DFT results

Crystal  Symmetry  Functional  Remark  Result
CuCa₂Sr  Cmcm  r2SCAN  -  elastic constant (C11) 32.1 GPa; elastic constant (C12) 16.3 GPa; elastic constant (C13) 20.1 GPa; elastic constant (C22) 28.2 GPa; elastic constant (C23) 16.8 GPa; elastic constant (C33) 22.5 GPa
AgTbBaTe₃  Cmcm  HSE06  4f levels left out  calculated band gap 1.3 eV